{"compound": "W(CO)₃(PH₃)⁺ + CO + 2e⁻ channel in electron ionization of gas-phase W(CO)₄(PH₃)", "method": "PBE0-D3(BJ)//ωB97X-D3(BJ)", "remark": "not checked against measurements", "0 K thermochemical threshold energy [eV]": 9.63}
{"compound": "the gas-phase ion-pair formation e⁻ + HfH2F → HfHF⁺ + H⁻ + e⁻", "method": "B2GP-PLYP-D3(BJ)//ωB97X-D3(BJ)", "remark": "not checked against measurements; a structure keeps a stray imaginary mode", "0 K thermochemical threshold energy [eV]": 9.78}
{"compound": "gas-phase CO⁺ formation via e⁻ + IrH(CO) → IrH + CO⁺ + 2e⁻", "method": "PBE0-D3(BJ)//ωB97X-D3(BJ)", "remark": "not checked against measurements; includes a large, rough spin-orbit shift", "0 K thermochemical threshold energy [eV]": 16.52}
{"compound": "electron-impact dissociative attachment of Si₂H₅ gas forming SiH₃SiH and H⁻", "method": "PBE0-D3(BJ)//ωB97X-D3(BJ)", "remark": "not checked against measurements", "0 K thermochemical threshold energy [eV]": 2.52}
{"compound": "the gas-phase dissociative electron attachment e⁻ + RhOCl → RhCl + O⁻", "method": "r²SCAN-D4//ωB97X-D3(BJ)", "remark": "not checked against measurements", "0 K thermochemical threshold energy [eV]": 2.83}
{"compound": "gas-phase dissociative ionization e⁻ + TiCl(OMe) → Ti(OMe) + Cl⁺ + 2 e⁻", "method": "CCSD(T)//ωB97X-D3(BJ)", "remark": "not checked against measurements; a ground state's spin is unsure", "0 K thermochemical threshold energy [eV]": 18.35}
{"compound": "SiF₂⁺ + SiH₃ + 2e⁻ channel in electron ionization of gas-phase Si(SiH₃)F₂", "method": "ωB97M-V//ωB97X-D3(BJ)", "remark": "not checked against measurements", "0 K thermochemical threshold energy [eV]": 11.84}
{"compound": "the gas-phase ion-pair formation e⁻ + In(SiMe3)Cl2 → InCl2⁻ + SiMe3⁺ + e⁻", "method": "B2GP-PLYP-D3(BJ)//ωB97X-D3(BJ)", "remark": "not checked against measurements", "0 K thermochemical threshold energy [eV]": 5.71}
{"compound": "gas-phase dissociative ionization e⁻ + HfCp → Hf⁺ + Cp + 2 e⁻", "method": "B2GP-PLYP-D3(BJ)//ωB97X-D3(BJ)", "remark": "not checked against measurements; spin-contaminated; an atom's spin-orbit lowering may be too small", "0 K thermochemical threshold energy [eV]": 10.81}
{"compound": "the gas-phase ion-pair formation e⁻ + C2H5F → C2H5⁺ + F⁻ + e⁻", "system": "parent molecule: fluoroethane", "method": "ωB97M-V//ωB97X-D3(BJ)", "remark": "not checked against measurements", "0 K thermochemical threshold energy [eV]": 9.49}
{"compound": "gas-phase reaction e + PtOBr₂ → PtBr₂ + O⁺ + 2e", "method": "PBE0-D3(BJ)//ωB97X-D3(BJ)", "remark": "not checked against measurements; a ground state's spin is unsure", "0 K thermochemical threshold energy [eV]": 16.39}
{"compound": "the gas-phase dissociative ionization e⁻ + InCl2(AsH3) → InCl(AsH3) + Cl⁺ + 2 e⁻", "method": "PBE0-D3(BJ)//ωB97X-D3(BJ)", "remark": "not checked against measurements", "0 K thermochemical threshold energy [eV]": 15.10}
{"compound": "the gas-phase dissociative ionization e⁻ + Mo(C2H4)(CO)4 → Mo(CO)4 + C2H4⁺ + 2 e⁻", "method": "PBE0-D3(BJ)//ωB97X-D3(BJ)", "remark": "not checked against measurements", "0 K thermochemical threshold energy [eV]": 11.57}
{"compound": "dipolar dissociation (DD) channel e + AcOH → H⁻ + [OAc]⁺ + e (gas phase, rearranged cation)", "system": "parent molecule: acetic acid", "method": "PBE0-D3(BJ)//ωB97X-D3(BJ)", "remark": "not checked against measurements", "0 K thermochemical threshold energy [eV]": 11.71}
{"compound": "gas-phase dissociative ionization e⁻ + hmds → (CH3)2SiNSi(CH3)3⁺ + CH3 + 2 e⁻", "system": "parent molecule: bis(trimethylsilyl)aminyl radical", "method": "ωB97M-V//ωB97X-D3(BJ)", "remark": "not checked against measurements", "0 K thermochemical threshold energy [eV]": 9.37}
{"compound": "gas-phase dissociative electron attachment e⁻ + AlCl3(NMe3) → AlCl2(NMe3) + Cl⁻", "method": "PBE0-D3(BJ)//ωB97X-D3(BJ)", "remark": "not checked against measurements", "0 K thermochemical threshold energy [eV]": 1.74}
{"compound": "F atom elimination from CHFBr upon gas-phase electron capture to leave the CHBr⁻ anion", "method": "ωB97M-V//ωB97X-D3(BJ)", "remark": "not checked against measurements", "0 K thermochemical threshold energy [eV]": 3.40}
{"compound": "the gas-phase ion-pair formation e⁻ + Al(SiMe3)Cl → Al(SiMe3)⁺ + Cl⁻ + e⁻", "method": "PBE0-D3(BJ)//ωB97X-D3(BJ)", "remark": "not checked against measurements", "0 K thermochemical threshold energy [eV]": 7.04}
{"compound": "SO₂F⁺ + OH + 2e⁻ channel in electron ionization of gas-phase FSO₃H", "system": "parent molecule: fluorosulfonic acid", "method": "PBE0-D3(BJ)//ωB97X-D3(BJ)", "remark": "not checked against measurements", "0 K thermochemical threshold energy [eV]": 14.53}
{"compound": "the gas-phase dissociative ionization e⁻ + Si(OMe)3(StBu) → Si(OMe)2(StBu) + OCH3⁺ (rearranged) + 2 e⁻", "method": "B2GP-PLYP-D3(BJ)//ωB97X-D3(BJ)", "remark": "not checked against measurements", "0 K thermochemical threshold energy [eV]": 12.33}
{"compound": "reaction Se(SH)₂(g) + e⁻ → Se(SH)⁻(g) + SH(g)", "method": "PBE0-D3(BJ)//ωB97X-D3(BJ)", "remark": "not checked against measurements", "0 K thermochemical threshold energy [eV]": 0.33}
{"compound": "reaction SO₂(g) + e⁻ → SO⁺(g) + O(g) + 2e⁻", "method": "CCSD(T)//ωB97X-D3(BJ)", "remark": "not checked against measurements", "0 K thermochemical threshold energy [eV]": 15.77}
{"compound": "Cl atom elimination from CdCl₂ upon gas-phase electron capture to leave the CdCl⁻ anion", "method": "ωB97M-V//ωB97X-D3(BJ)", "remark": "not checked against measurements", "0 K thermochemical threshold energy [eV]": 1.66}
{"compound": "the gas-phase dissociative ionization e⁻ + SnH(CF3) → SnH + CF3⁺ + 2 e⁻", "method": "ωB97M-V//ωB97X-D3(BJ)", "remark": "not checked against measurements", "0 K thermochemical threshold energy [eV]": 11.31}
{"compound": "the gas-phase dissociative electron attachment e⁻ + SiHMe(OEt) → SiHMe + OEt⁻", "method": "B2GP-PLYP-D3(BJ)//ωB97X-D3(BJ)", "remark": "not checked against measurements", "0 K thermochemical threshold energy [eV]": 2.23}
{"compound": "gas-phase dissociative electron attachment e⁻ + MoO2Et → Mo(O)Et + O⁻", "method": "CCSD(T)//ωB97X-D3(BJ)", "remark": "not checked against measurements; some of this molecule's thresholds have a large triples correction", "0 K thermochemical threshold energy [eV]": 5.51}
{"compound": "the gas-phase ion-pair formation e⁻ + ZrCl4(PMe3) → ZrCl3(PMe3)⁺ + Cl⁻ + e⁻", "method": "PBE0-D3(BJ)//ωB97X-D3(BJ)", "remark": "not checked against measurements", "0 K thermochemical threshold energy [eV]": 6.95}
{"compound": "gas-phase dissociative electron attachment e⁻ + AuMe → Au⁻ + CH3", "method": "CCSD(T)//ωB97X-D3(BJ)", "remark": "not checked against measurements", "0 K thermochemical threshold energy [eV]": 0.39}
{"compound": "the gas-phase dissociative ionization e⁻ + HC3N → NCC + CH⁺ + 2 e⁻", "system": "parent molecule: cyanoacetylene", "method": "B2GP-PLYP-D3(BJ)//ωB97X-D3(BJ)", "remark": "this method's mean absolute error is over its lab check's limit", "0 K thermochemical threshold energy [eV]": 20.14}
{"compound": "gas-phase ion-pair formation e⁻ + NEt3 → NEt2⁺ (rearranged) + C2H5⁻ + e⁻", "system": "parent molecule: triethylamine", "method": "ωB97M-V//ωB97X-D3(BJ)", "remark": "not checked against measurements", "0 K thermochemical threshold energy [eV]": 8.46}
{"compound": "the gas-phase dissociative ionization e⁻ + OsCp2 → OsCp + Cp⁺ + 2 e⁻", "method": "ωB97M-V//ωB97X-D3(BJ)", "remark": "not checked against measurements; a structure keeps a stray imaginary mode", "0 K thermochemical threshold energy [eV]": 15.11}
{"compound": "the gas-phase dissociative electron attachment e⁻ + Mo(EtCp)(CO)(NO) → Mo(CO)(NO)⁻ + EtCp", "method": "ωB97M-V//ωB97X-D3(BJ)", "remark": "not checked against measurements; spin-contaminated", "0 K thermochemical threshold energy [eV]": 3.42}